First-principles data

| crystal | space group | functional | energy of formation [eV/atom] | observed |
|---|---|---|---|---|
| Ta4Mo | I4/m | r2SCAN | -0.10 | - |
| SrMgPt | Pnma | r2SCAN | -0.79 | - |
| Pt2B | P63/mmc | rev-vdW-DF2 | -0.17 | - |
| lithium borocarbide | #194 | r2SCAN | -0.45 | - |
| calcium scandate | #63 | PBE0 | -3.53 | - |
| Rb₂CuTaTe₄ | #70 | r2SCAN+rVV10 | -0.74 | - |
| Cr₂GeO₆ | #136 | r2SCAN+U | -1.99 | - |
| PbSe | Cmcm | r2SCAN+rVV10 | -0.63 | PbSe (Fm-3m): formation enthalpy -0.5332 eV/atom (298 K) |
| alpha-copper indium diselenide | - | r2SCAN | -0.56 | formation enthalpy -200 kJ/mol, or -0.52 eV/atom |
| hafnium(IV) nitride | #62 | r2SCAN+rVV10 | -1.95 | - |
| Pd₃Ge₂ | #63 | r2SCAN | -0.44 | - |
| Y₂Zr₃Si₄ | #92 | r2SCAN | -0.94 | - |
| CrGeO4 | C2/m | r2SCAN+U | -1.97 | - |
| Zr₂N | #162 | r2SCAN | -1.32 | - |
| In5Se8 | F-43m | r2SCAN | -0.59 | - |
| Li₂HgSnTe₄ | #121 | r2SCAN+rVV10 | -0.55 | - |
| Hf₄CO | #14 | r2SCAN+rVV10 | -1.33 | - |
| YNi₄Ge₂ | #136 | r2SCAN | -0.51 | - |
| BaAu9Zn3 | C2/m | r2SCAN | -0.32 | - |
| Y5SnSe4 | I4/m | r2SCAN+rVV10 | -1.84 | - |
| trititanium pentoxide | #63 | r2SCAN | -3.23 | Ti3O5 (β): formation enthalpy -2446.2 kJ/mol, or -3.1691 eV/atom (298 K) |
| Ca₃MoO₆ | #148 | HSE06 | -2.73 | - |
| Sr5Mn5O13 | P4/m | r2SCAN | -2.64 | - |
| Mg₂Zr | #12 | r2SCAN | 0.01 | - |